When one Kr atom in Zr2Al2O7 (amorphous) (static structure, most stable location in one simulation box, center-to-nearest-atom distance in undisturbed glass: 2.4 Å, shortest contact: Kr···O 2.73 Å) is calculated with r2SCAN+rVV10 (remark: a learned potential made the glass; bonds of the glass change), the Bader charge of Kr is -0.02 e, the largest displacement of an atom of the glass is 0.78 Å and the strain energy of the glass is 0.46 eV.
We ran r2SCAN+rVV10 on one Kr atom in amorphous hydrogenated silicon with 10 at.% hydrogen content (simulated as H12Si108) (at one cell's bottleneck, in a ring of 16 Si atoms, centred 1.36 Å from the nearest atom of the undisturbed glass, closest contact Kr to H 2.31 Å, at the transition state) (remark: a learned potential made the glass) and found that its Bader charge of Kr is -0.02 e, its largest displacement of an atom of the glass is 1.04 Å and its strain energy of the glass is 1.42 eV.